Computed values

MoP2 in Cmc21, (100) surface, 9.4 Å film; HSE06 hybrid DFT; near-Fermi-level density of states (DOS, window half-width ≈ 0.2 eV): 0.372 states/eV per atom
V<sub>2</sub>Ni<sub>3</sub>(110) surface in Cmcm, t<sub>film</sub> = 8.3 Å; r2SCAN+rVV10; near-Fermi-level density of states (DOS, window half-width ≈ 0.2 eV): 0.764 states/eV per atom; spin polarization near the Fermi level: 28.74 %; largest local spin magnetic moment μ<sub>spin</sub>: 1.397 μ_B
LaRhP in I41md, (110) surface, 5.8 Å film; r2SCAN+SOC; near-Fermi-level density of states (DOS, window half-width ≈ 0.2 eV): 0.578 states/eV per atom
ScHfAu<sub>4</sub> in C2/m; HSE12s; near-Fermi-level density of states (DOS, window half-width ≈ 0.2 eV): 0.116 states/eV per atom
BaPd<sub>2</sub>Ga(11-20) surface in R-3m, t<sub>film</sub> = 6.6 Å; DFT (PBEsol); near-Fermi-level density of states (DOS, window half-width ≈ 0.2 eV): 0.468 states/eV per atom
LaPt(100) surface in Cmcm, t<sub>film</sub> = 7.9 Å; r2SCAN meta-GGA; near-Fermi-level density of states (DOS, window half-width ≈ 0.2 eV): 0.766 states/eV per atom
SrMgPd2 in R-3m; BLYP; near-Fermi-level density of states (DOS, window half-width ≈ 0.2 eV): 0.400 states/eV per atom; mean Fermi velocity ⟨v<sub>F</sub>⟩: 5.933 10⁵ m/s
RuPt(11-20) surface in R-3m, t<sub>film</sub> = 6.8 Å; r2SCAN meta-GGA; near-Fermi-level density of states (DOS, window half-width ≈ 0.2 eV): 1.583 states/eV per atom
Ti<sub>5</sub>Ta in P-62m; DFT (PBEsol); near-Fermi-level density of states (DOS, window half-width ≈ 0.2 eV): 1.496 states/eV per atom
PdCu2Al in F-43m, (110) surface, 4.2 Å film; vdW-DF-cx; near-Fermi-level density of states (DOS, window half-width ≈ 0.2 eV): 0.376 states/eV per atom
HfTaNb(100) surface in I4mm, t<sub>film</sub> = 8.4 Å; r2SCAN+SOC; near-Fermi-level density of states (DOS, window half-width ≈ 0.2 eV): 1.191 states/eV per atom
Ti<sub>2</sub>WRh, (110) slab, t ≈ 9 Å, outermost Ti atoms replaced with Cr; DFT (PBEsol); near-Fermi-level density of states (DOS, window half-width ≈ 0.2 eV): 0.993 states/eV per atom; spin polarization near the Fermi level: 5.73 %; largest local spin magnetic moment μ<sub>spin</sub>: 1.420 μ_B